Calculated properties

formula	space group	case	method	result
Sn3GeO8	Immm	-	derived from HSE06, and from the study of doping limits (r2SCAN, against HSE06's band edges)	width of the Fermi-level window between the doping limits 4.22 eV
BaPr2NiO5	Immm, #71	along: 1 0 0	DFT-r2SCAN	ideal strength in tension 20.6 GPa; critical tensile strain εc at peak stress 20 %
Ta2Be3	P-3m1, #164	(02-23)-oriented surface	DFT-r2SCAN	work function φ 4.22 eV
ordered Mg0.25Zn0.75Te	P-43m, #215	-	derived from HSE06, and from the study of doping limits (r2SCAN+rVV10, against HSE06's band edges)	width of the Fermi-level window between the doping limits 2.27 eV